DFT results

When [Hf(NO3)(OH)(H2O)5]2+ in water (dodecahedral, singlet, ligand bound by 2 O; ligand, in any protonation state: nitrate) is calculated with ωB97M-V/SMD//B3LYP-D4 with 12 explicit outer waters, the Σq_IAO(outer H2O) is 0.73 e.

When [Ag(C2H3O2)(H2O)2] in water (T-shaped, singlet, ligand bound by 1 carboxyl O; ligand, in any protonation state: acetate) is calculated with ωB97M-V/SMD//B3LYP-D4 with 12 explicit outer waters, the Σq_IAO(outer H2O) is -0.01 e.

When aqueous [Ti(C4H3O6)(OH)2(H2O)]⁻ (octahedral, singlet, ligand bound by 1 alcohol O and 2 carboxyl O, protonated at alcohol O; ligand, in any protonation state: L-tartrate) is calculated with ωB97M-V/SMD//B3LYP-D4 with 12 explicit outer waters, the Σq_IAO(outer H2O) is -0.11 e.

When Ta(HPO4)(OH)4(H2O)⁻ (aq) (octahedral, singlet, ligand bound by 1 phosphoryl O, protonated at phosphoryl O; ligand, in any protonation state: phosphate) is calculated with ωB97M-V/SMD//B3LYP-D4 with 12 explicit outer waters, the Σq_IAO(outer H2O) is -0.21 e.